crystal & symmetry & system & functional & remark & ⁹¹Zr Fermi contact term A_iso [MHz] \\
\hline
monoclinic zirconium oxide & P21/c & missing Zr atom, charge -3, spin 1/2, about C1 symmetry, nucleus: Zr with 7 O at 2.06 to 2.28 Å, 4.08 Å from the atom with the most spin & DD-PBE0 on HSE06 geometries & this charge is never the stable one; the isotropic part is numerically unsure by about 3 MHz; the isotropic part lacks core polarization & -10.9 \\